- MoWS₂Te₂ (P3m1, #156), Liᵢ× center, 24-site supercell, all Δμ = 0 relative to the elemental phases: PET-OMat-S (machine-learned potential) (remark: doubtful: it includes the strain energy of another functional's geometry) formation energy E_f -1.3 eV
- Sn₃WS₈ (R3̄m, #166): DFT-PBE unit-cell edge length a 7.510 Å, c-axis lattice parameter 17.87 Å
- RuO2 (P42/mnm), Ga substituting for Ru, 1 in 8: DFT-PBEsol density of states within about 0.4 eV of the Fermi energy 0.635 states/eV per atom
- Mo₄NbTa₂ (Fmm2, #42), W_Mo center (site 3 of 4), x_W = 25%: revTPSS density of states within about 0.4 eV of the Fermi energy 0.631 states/eV per atom
- ScAuSSe (P3m1, #156), two-dimensional crystal, number of layers: 1: rSCAN calculated energy gap 0.5 eV
- (111) antifluorite SnMg₂ surface, thickness t = 11.7 Å: DFT (r2SCAN) IP 3.5 eV
- wurtzite InN (P63mc), (10-10) surface, 15.3 Å film: HSEsol calculated lowest direct band-gap energy E_dir 0.808 eV [measured: bulk InN (wurtzite, P63mc): band gap = 0.7 eV (298 K, approximate)]
- OsZrP (P31m, #157), As_P center (next to 6 Os and 3 Zr), 1/9 substitution: LAK (remark: doubtful: it includes the strain energy of another functional's geometry) ΔE_sub 0.9 eV